Calculated properties

compound & symmetry & functional & result \\
\hline
FePd2Pt9 & P4/mmm & r²SCAN & Fe spin moment magnitude (with SOC) 3.55 Bohr magnetons \\
Cs3AcPu2Se6 & C2/m & r2SCAN+rVV10 & Pu spin moment magnitude (with SOC) 4.67 Bohr magnetons \\
YbIr & Pm-3m & r²SCAN & Yb spin moment magnitude (with SOC) 0.43 Bohr magnetons; total spin moment (SOC included) 0.48 μB per formula unit \\
Tl3NpSb3Se8 & R-3m & r2SCAN+rVV10 & Np spin moment magnitude (with SOC) 2.93 Bohr magnetons \\